First-principles data

transition-state theory on r2SCAN+rVV10 (no better than guessing on published processes) gives the initial uptake of HfCl4 after the inhibitor trimethoxy(propyl)silane (100 Pa; a full layer wherever it stays) on clean (111) surface of copper in comparison with amorphous SiO₂ bearing 4.1 OH per square nanometer (precursor at 10 Pa) (remark: this method missed its lab check on sticking probabilities; first steps on ideal surfaces, not a film's selectivity; one patch of a glass that a learned potential made; the limits are for a further step that takes 1 s or no time; the slab has a lower form; this approach missed its lab check on selectivity) a minimum log10 ratio of the uptake rate on Cu(111) to that on SiO₂ at 150 °C of -3.0, a minimum log10 ratio of the uptake rate on Cu(111) to that on SiO₂ at 250 °C of -5.5, a minimum log10 ratio of the uptake rate on Cu(111) to that on SiO₂ at 350 °C of -7.1, a log10(uptake rate on Cu(111) / uptake rate on SiO₂) at 150 °C, upper limit of 0.0, a log10(uptake rate on Cu(111) / uptake rate on SiO₂) at 250 °C, upper limit of 0.0 and a log10(uptake rate on Cu(111) / uptake rate on SiO₂) at 350 °C, upper limit of 0.0.